Ga3Al2As3Sb2 (I-4m2), under 3 GPa pressure | CHGNet 0.3.0+D3(BJ) (machine-learned potential) (remark: without LO-TO splitting) | maximum zone-center phonon frequency (no LO-TO splitting): 294 cm^-1
ZrTi2N3 (Immm) | WC | electronic density of states near the Fermi level (within about 0.2 eV): 0.422 states/eV per atom